Calculated properties

Task: estimate the r2SCAN on HSE06 geometries result for a zirconium-for-aluminum substitution neighboring a zirconium-for-aluminum substitution in AlN (charge +1, spin 1/2, about Cs symmetry, nucleus: Al with 4 N at 1.86 to 1.91 Å, 3.11 Å from the atom with the most spin) (remark: the isotropic part lacks core polarization).
Answer: isotropic ²⁷Al hyperfine coupling a -4.85 MHz and axial ²⁷Al hyperfine coupling b (A∥ = a + 2b) 3.04 MHz